When Pt5RuTi2 (Pbam) is calculated with r2SCAN, the orbital-resolved DOS at EF for Ti 3d (eV⁻¹ per Ti atom) is 0.25, the orbital-resolved DOS at EF for Ru 4d (eV⁻¹ per Ru atom) is 1.03 and the orbital-resolved DOS at EF for Pt 5d (eV⁻¹ per Pt atom) is 0.54.
We ran r2SCAN on Au12CuPd3 (P4/mmm) and found that its orbital-resolved DOS at EF for Pd 4d (eV⁻¹ per Pd atom) is 0.25, its orbital-resolved DOS at EF for Cu 3d (eV⁻¹ per Cu atom) is 0.064 and its orbital-resolved DOS at EF for Au 5d (eV⁻¹ per Au atom) is 0.14.